We ran PBEsol on MnP-type RhSb and found that its formation energy is -0.5 eV/atom. We ran r2SCAN+SOC on the Sn3Au3CuIn2 (11-20) surface (P3m1) (4.6 Å slab) (remark: doubtful) and found that its density of states within about 0.2 eV of the Fermi level is 0.424 states/eV per atom. When MnFe2Ni (R-3m) is calculated with MEAM (force field), the volume is 12 Å³/atom. When I at the Te position in SbGaS2Te (Cc) (1 in every 6 substituted) is calculated with r2SCAN (remark: doubtful), the theoretical widest gap near the Fermi level is 0.625 eV.